Crystal & System & Method & Remark & Result \\
\hline
4H-SrHfO$_{3}$ & sp. gr. P31c, zero applied stress & r2SCAN+rVV10 & not checked against measurements; the 4H hexagonal cell's phonons weren't tested & average Sr bond length 2.569 Å; effective coordination number (ECN) of strontium 5.7; average Hf bond length 2.084 Å; effective coordination number (ECN) of hafnium 5.9 \\
perovskite-type SrTiO$_{3}$ & (110) film at -1% biaxial strain, space group Imm2 & r2SCAN+rVV10 & not checked against measurements & average Sr bond length 2.724 Å; shortest Sr bond length 2.588 Å; effective coordination number (ECN) of strontium 11.5; max. Sr displacement from ideal site 0.02 Å; average Ti bond length 1.944 Å; shortest Ti bond length 1.931 Å \\
superlattice of alternating (111) layers of perovskite SrTiO$_{3}$ and SrZrO$_{3}$ & P21/c phase, 1/1 cation-layer periodicity, no external stress & r2SCAN+rVV10 & not checked against measurements & average Sr bond length 2.727 Å; shortest Sr bond length 2.540 Å; effective coordination number (ECN) of strontium 9.7; max. Sr displacement from ideal site 0.09 Å; average Zr bond length 2.083 Å; shortest Zr bond length 2.082 Å \\
Sr$_{3}$Ti$_{2}$O$_{7}$ in the Ruddlesden-Popper structure & (001) film at -2% biaxial strain, space group Ccce & r2SCAN+rVV10 & not checked against measurements & average Sr bond length 2.668 Å; shortest Sr bond length 2.493 Å; effective coordination number (ECN) of strontium 9.7; max. Sr displacement from ideal site 0.04 Å; average Ti bond length 1.933 Å; shortest Ti bond length 1.910 Å \\
SrTiO$_{3}$ in the perovskite structure with 1 La and 1 Al substituting for Sr and Ti, respectively, per 4 f.u. & lowest-energy config. found, (110) film, ε$_{biaxial}$ = 0%, SG P1 & r2SCAN+rVV10 & not checked against measurements; for one orientation of the dopants; its symmetry isn't settled & average Sr bond length 2.712 Å; shortest Sr bond length 2.588 Å; effective coordination number (ECN) of strontium 11.3; max. Sr displacement from ideal site 0.08 Å; average La bond length 2.667 Å; shortest La bond length 2.544 Å \\